| crystal | symmetry | case | functional | result |
|---|---|---|---|---|
| TaMn3Ni12 | Im-3m, No. 229 | - | r2SCAN meta-GGA | highest magnetic moment on any atom 3.64 μ_B; magnetisation μ0M 1.06 T; magnitude of the spin polarisation of the Fermi-level density of states 24 %; magnetic energy difference ΔE = E_other − EFM (lowest-energy other order) 46 meV per magnetic atom |
| Ba7Pb(O2)8 | I4mm, No. 107 | - | PBE0 | calculated bandgap 4.82 eV |
| Cs2TaNiS4 | C2/c, No. 15 | neutral vacancy on the tantalum sublattice, tantalum-rich environment | r2SCAN+rVV10 | formation energy 5.49 eV |
| CeCu4Al8 | I4/mmm | - | r2SCAN+rVV10 | G 72 GPa; Young's modulus 179 GPa |